DFT results

Compound  Symmetry  System  Functional  Remark  Result
Si (silicon)  P63/mmc  substitutional Sc on the Si site at the I3 (T2) (0001) stacking fault, charge state -1  HSE06 on r²SCAN geometries (VASP)  not checked against measurements; a lower structure may be missing  E_seg at the site nearest the fault plane, negative for binding 0.110 eV; segregation energy E_seg on the site near the fault with the lowest r2SCAN energy, which this method does not place lowest, negative when bound 0.135 eV
alpha-alumina  -  Pt diffusing interstitially, path: the lowest for long-range travel, charge 0  DFT-PBEsol  depends on the cell's size; not checked against measurements  activation energy for migration 1.19 eV
GaN(10-10) with one OH on each top Ga and one H on each top N, after adsorption of 8.1 HF per nm²  -  surface unit cell of 0.99 nm²  RPBE//r²SCAN+rVV10  a rebuilt layer, which a real surface needn't reach  surface-modification-induced change in vacuum level relative to the electrostatic potential at the slab center -1.22 eV
(0001)-oriented LaF3 surface  -  ligand transfer F* + HfCl4 → Cl* + HfFCl3, which hands Cl to a top La atom (originally bonded to 9 F), surface unit cell of 1.33 nm²  transition-state theory on r²SCAN+rVV10  this method missed its lab check on barriers; a higher saddle may lie on the way; a lower path may exist; the products lie above the transition state  log10 k_ads→TS (s⁻¹) at 150 °C, adsorbed state as reactant 6.1; log10 k_ads→TS (s⁻¹) at 250 °C, adsorbed state as reactant 7.4; log10 k_ads→TS (s⁻¹) at 350 °C, adsorbed state as reactant 8.3
three-N-backbonded Ga dangling bond plus OH near the interface between Si3N4 and the polar faces of GaN  -  Ga-face GaN(0001)/Si3N4, interface no. 1, 0.6 Å on the GaN side  HISS  one site in one model; shallow levels aren't counted; a lower structure may be missing; its depth differs with its charge  equilibrium defect charge state across the full band gap of GaN 0.00 e
wurtzite aluminum nitride  -  Y-Sc pair (Y_Al–Sc_Al), charge -1, spin 1/2, about C1 symmetry, nucleus: Al with 4 N at 1.85 to 1.90 Å, 5.4 Å from the atom with the most spin  DD-PBE0 on HSE06 geometries  -  e²qQ/h of ²⁷Al -2.77 MHz; N↑ − N↓ in the atom's Voronoi cell 0.004 electrons
ordered Hf0.5Zr0.5O2  Pc  Mg-La pair (Mg_Hf–La_Hf), ordered alloy, ground-state structure in each charge state  DFT-HSE06  not checked against measurements  lowest principal elastic dipole moment at charge -1 and E_F = E_v (positive sign: defect expands the lattice) 4.4 eV; middle eigenvalue of the elastic dipole tensor, charge state -1, E_F at the valence band maximum (positive for lattice expansion) 22.2 eV; maximum eigenvalue of the elastic dipole tensor P_ij for q = -1 and E_F = E_VBM (positive = expansive) 26.0 eV
a-HfO2 (6.7 OH/nm²)  -  reaction O-TiCl3* + H2O → O-TiCl2(OH)* + HCl (co-reactant's ligand exchange; following O-H* + TiCl4 → O-TiCl3* + HCl; the grafted Ti is bonded to one O and one OH of the surface), 1.19 nm² surface cell  RPBE//r²SCAN+rVV10  not checked against measurements; one patch of a glass that a learned potential made  adsorption energy prior to reaction (negative values indicate binding) -0.18 eV; reaction energy with reactants and products at infinite separation 0.03 eV; E(adsorbed products before desorption) − E(separated reactants) -0.01 eV; gaseous product desorption energy 0.03 eV
monoclinic ZrO2(-111) hydroxylated to 4.5 bridged OH groups/nm²  -  F atom (bonded to C; accepting an H bond from O; one of 3 alike) of intact adsorbed hexafluorobutadiene, surface concentration Γ = 0.75 nm⁻²  PBEsol ΔSCF on r²SCAN+rVV10 geometries  not checked against measurements; less sure, as electrons probably drifted into a level that the hole pulls down  F 1s core-level shift vs. the mean of the 3 F atoms bonded to C in gas-phase C4F6 -2.64 eV
Ru(hfac)2(CO)2 adsorbed on Ru(0001) precovered with 3.8 NH per nm²  -  1.59 nm² cell, hfac: hexafluoroacetylacetonate  rev-vdW-DF2  -  shortest Ru(adsorbate)–Ru(surface) bond length 2.96 Å; shortest adsorbate-to-substrate C–Ru bond distance 2.04 Å; shortest adsorbate-to-substrate O–Ru bond distance 2.12 Å; r_max(Ru–C), adsorbate-internal bonds 2.16 Å; r_max(C–O), adsorbate-internal bonds 1.41 Å; r_max(Ru–O), adsorbate-internal bonds 2.19 Å
aluminum- and fluorine-doped Hf0.5Zr0.5O2 in the nonpolar Pbcn o-phase (6.25% of cation sites and 3.12% of anion sites, respectively)  -  σ = 0, single SQS configuration, Hf15Zr15Al2O62F2  r²SCAN+rVV10  -  ECN of O 2.9; average bond length l_av of O 2.070 Å; ECN of F 2.5; average bond length l_av of F 2.162 Å
amorphous indium-gallium oxide (1:2 In:Ga)  -  hydroxyl's H at interstitial H (charge +1)  DFT-r2SCAN  such values missed their lab check, which had only other elements; a learned potential made the glass; some sites aren't minima in HSE06; some sites include a lasting rearrangement of the glass  unsigned quadrupolar coupling C_Q of the ²H nucleus, average of 32 sites 0.225 MHz; ²H quadrupole coupling e²qQ/h (C_Q), smallest magnitude among 32 sites 0.161 MHz; ²H C_Q magnitude (max. of 32 sites) 0.288 MHz; 1σ scatter of absolute ²H C_Q values over 32 sites 0.040 MHz; ²H NQCC magnitude abs(C_Q), averaged over the 7 sites where its O is bonded to 2 Ga 0.242 MHz; mean magnitude of the ²H quadrupolar coupling constant C_Q over the 7 sites whose O is bonded to 2 In and 1 Ga 0.198 MHz